DFT results

the aqueous cleavage of the Ge-Si bond of GeH(SiH3)(OH)-SiH3 (a cluster model of SiGe) by water (helped by H3PO4) (3 further explicit waters, etchant at 1 mol/L, direct path with no adduct) was studied in B3LYP-D4/C-PCM (remark: this method missed its lab check; ωB97M-V's barriers for Ge and SiGe are far above those from measured etch rates), where its Gibbs free energy at 25 °C of the upper point relative to the lower point (points taken from the ωB97M-V barrier) equals 174.9 kJ mol⁻¹.
Within B3LYP-D4/C-PCM, HF2⁻ attack on a Ge(OH)3-OGe(OH)3 cluster representing GeO2 with Ge–O bond rupture in aqueous medium (microsolvated by 2 extra waters, 1 mol/L etchant, associative route) (remark: this method missed its lab check) is found to have a Gibbs free energy at 25 °C of the upper point relative to the lower point (points taken from the ωB97M-V barrier) of 26.4 kJ mol⁻¹.
Within B3LYP-D4/C-PCM, aqueous-phase Ti–N bond scission by F⁻ in the model cluster TiF3-NHTi(OH)3 for the oxidised surface of titanium nitride (3 additional explicit water molecules, 1 M etchant, pathway in which the metal first binds the incoming group) (remark: this method missed its lab check; the metal has fewer neighbors than in many solids, so may react far more easily than its film; the metal may hold too few waters; ωB97M-V's barriers on metals are below measured ones; forms with a further bridge, which can be much lower, were left out) is found to have a Gibbs free energy at 25 °C of the upper point relative to the lower point (points taken from the ωB97M-V barrier) of 24.2 kJ mol⁻¹.
the Si-N cleavage reaction in silicon nitride wet etching by aqueous H2PO4⁻ (model cluster Si(NH2)F2-NHSiH3) (microsolvated by 3 extra waters, 1 mol/L etchant, associative route) was studied in B3LYP-D4/C-PCM (remark: this method missed its lab check; probably overstates the barrier, as another protonated group would leave first; ωB97M-V's Si-N barriers are far below those from measured etch rates), where its Gibbs free energy at 25 °C of the upper point relative to the lower point (points taken from the ωB97M-V barrier) equals 32.4 kJ mol⁻¹.
the wet chemical oxidation of the Si-Ge bond in SiGe (cluster model SiH2(OH)-GeH3) by ClO⁻ in water (single-step oxidation in 1 M etchant, 3 extra water molecules treated explicitly) was studied in B3LYP-D4/C-PCM (remark: this method missed its lab check; only the oxidant's O transfer was searched, and its Cl transfer may be much faster; ωB97M-V's barriers for Ge and SiGe are far above those from measured etch rates), where its Gibbs free energy at 25 °C of the upper point relative to the lower point (points taken from the ωB97M-V barrier) equals 45.4 kJ mol⁻¹.
Within B3LYP-D4/C-PCM, the reaction of the silicon oxynitride model cluster Si(NH2)(OH)2-OSiH3 with aqueous H2PO4⁻ to break the Si–O bond (microsolvated by 3 extra waters, 1 mol/L etchant, associative route) (remark: this method missed its lab check; probably overstates the barrier, as another protonated group would leave first) is found to have a Gibbs free energy at 25 °C of the upper point relative to the lower point (points taken from the ωB97M-V barrier) of 61.6 kJ mol⁻¹.
H3PO4-promoted hydrolytic Ge-H bond rupture in the Ge(GeH3)3-H germanium cluster in water (direct reaction in 1 M etchant without forming an adduct, 3 extra explicit solvent waters) was studied in B3LYP-D4/C-PCM (remark: this method missed its lab check; ωB97M-V's barriers for Ge and SiGe are far above those from measured etch rates), where its Gibbs free energy at 25 °C of the upper point relative to the lower point (points taken from the ωB97M-V barrier) equals 145.1 kJ mol⁻¹.
the aqueous cleavage of the Al-P bond of Al(OH)2(H2O)-PH2 (a cluster model of AlP) by acid hydrolysis with H3O⁺ (3 further explicit waters, etchant at 1 mol/L, hydrolysis) was studied in B3LYP-D4/C-PCM (remark: this method missed its lab check; the metal has fewer neighbors than in many solids, so may react far more easily than its film; the metal may hold too few waters; ωB97M-V's barriers on metals are below measured ones), where its Gibbs free energy at 25 °C of the upper point relative to the lower point (points taken from the ωB97M-V barrier) equals 30.1 kJ mol⁻¹.
the wet-etch step in which aqueous F⁻ together with NH4⁺ breaks the Si-Ge bond of SiH2(GeH3)-GeH3 (cluster model for SiGe) (3 additional explicit water molecules, 1 M preassociated etchant, associative pathway) was studied in B3LYP-D4/C-PCM (remark: this method missed its lab check; ωB97M-V's barriers for Ge and SiGe are far above those from measured etch rates), where its Gibbs free energy at 25 °C of the upper point relative to the lower point (points taken from the ωB97M-V barrier) equals 105.8 kJ mol⁻¹.
the aqueous cleavage of the Cd-Te bond of Cd(OH)(H2O)2-TeH (a cluster model of CdTe) by acid hydrolysis with H3O⁺ (3 further explicit waters, etchant at 1 mol/L, hydrolysis) was studied in B3LYP-D4/C-PCM (remark: this method missed its lab check; the metal has fewer neighbors than in many solids, so may react far more easily than its film; the metal may hold too few waters; ωB97M-V's barriers on metals are below measured ones), where its Gibbs free energy at 25 °C of the upper point relative to the lower point (points taken from the ωB97M-V barrier) equals 69.0 kJ mol⁻¹.
Within B3LYP-D4/C-PCM, the aqueous oxidation of the Si-H bond of SiH(SiH3)2-H (a cluster model of silicon) by HO2⁻ (no further explicit waters, etchant at 1 mol/L, multistep oxidation) (remark: this method missed its lab check; with so few waters the barrier may be far off) is found to have a Gibbs free energy at 25 °C of the upper point relative to the lower point (points taken from the ωB97M-V barrier) of 37.8 kJ mol⁻¹.
Within B3LYP-D4/C-PCM, the aqueous oxidation of the Si-H bond of SiH(SiH3)(OH)-H (a cluster model of silicon) by H2O2 (3 further explicit waters, etchant at 1 mol/L, multistep oxidation) (remark: this method missed its lab check) is found to have a Gibbs free energy at 25 °C of the upper point relative to the lower point (points taken from the ωB97M-V barrier) of 110.3 kJ mol⁻¹.
Within B3LYP-D4/C-PCM, the aqueous acid etch step on an oxidized Ge nitride surface (cluster GeF3-NHGe(OH)3, Ge-N bond hydrolyzed with H3O⁺) (microsolvated by 3 extra waters, 1 mol/L etchant, associative route) (remark: this method missed its lab check; probably too high, as the hydronium must stay beside the bond) is found to have a Gibbs free energy at 25 °C of the upper point relative to the lower point (points taken from the ωB97M-V barrier) of 45.1 kJ mol⁻¹.
Within B3LYP-D4/C-PCM, aqueous-phase hydrolytic cleavage of the Si–F bond of Si(OH)3-F with H3O⁺ as the acid (microsolvated by 6 extra waters, 1 mol/L etchant, associative route) (remark: this method missed its lab check; probably too high, as the hydronium must stay beside the bond) is found to have a Gibbs free energy at 25 °C of the upper point relative to the lower point (points taken from the ωB97M-V barrier) of 68.6 kJ mol⁻¹.
Within B3LYP-D4/C-PCM, H2PO4⁻ attack on an Al(OH)2(H2O)-OAl(OH)2(H2O) cluster representing Al2O3 with Al–O bond rupture in aqueous medium (3 additional explicit water molecules, 1 M etchant, pathway in which the metal first binds the incoming group) (remark: this method missed its lab check; the metal has fewer neighbors than in many solids, so may react far more easily than its film; the metal may hold too few waters; ωB97M-V's barriers on metals are below measured ones; forms with a further bridge, which can be much lower, were left out) is found to have a Gibbs free energy at 25 °C of the upper point relative to the lower point (points taken from the ωB97M-V barrier) of 19.7 kJ mol⁻¹.